DFT results

1. Ni₃Rh₄Ge(100) surface in I4/mmm, No. 139, 9.5 Å slab: r2SCAN meta-GGA (remark: doubtful) electron work function 4.89 eV
2. Al₄AgNi₃ in P4/mmm, No. 123, neutral vacant nickel site (site 2 of 2), pure-element reservoirs, 32-atom supercell: r2SCAN meta-GGA defect formation enthalpy ΔHf 1.19 eV
3. RhPt4 in R-3m: r2SCAN meta-GGA lattice parameter a 2.767 angstrom, lattice parameter c 33.92 angstrom, density 19.57 g/cm3, mean distance to the closest neighbouring atom 2.734 angstrom, min. internuclear distance 2.712 angstrom
4. Al₄AuCaGe₂ in R3̄m, No. 166, neutral antisite germanium on the gold sublattice, simulation box of 32 atoms: r2SCAN meta-GGA mean outward NN displacement Δr around the defect 0.083 angstrom, largest displacement of a host atom 0.096 angstrom
5. Sc4IrPd3 in P4/mmm: r2SCAN meta-GGA lattice parameter a 3.209 angstrom, lattice parameter c 13.60 angstrom
6. GaInSSe₂ in R3m, No. 160, nanosheet, 2-layer: rev-vdW-DF2 (remark: doubtful) electron work function 4.40 eV
7. Hg₃Cd₃S₅Te in P3m1, No. 156, neutral native tellurium interstitial, pure-element reservoirs, 36-atom supercell: HSE06 hybrid DFT (remark: doubtful: it includes the strain energy of another functional's geometry) defect formation enthalpy ΔHf 1.64 eV
8. AuPd₂Mn in P4/mmm, No. 123, neutral interstitial hydrogen, pure-element reservoirs, 32-atom supercell: SevenNet-0 (machine-learned potential) (remark: doubtful: it relaxed to a cell whose proportions differ from the given one's by over 8%) defect formation enthalpy ΔHf 1.14 eV